Computed values

When the band of the Si-O stretch of O bonded to Hf and Si (mixed with the Hf-O stretch of O bonded to Hf and Si; one mode per cell) at the reacting site after the step Hf-O-H* + TiCl4 → Hf-O-TiCl3* + HCl (earlier: HfCl4 binds at O-H and loses Cl as HCl, then H2O replaces the grafted group's Cl with OH, releasing HCl (three times)) on α-cristobalite SiO2(101) with 4.9 single silanols per nm² (1.6 nm² cell) is calculated with rev-vdW-DF2 (remark: such values missed their lab check in r2SCAN+rVV10; the product may have lower forms), the harmonic wavenumber is 995 1/cm.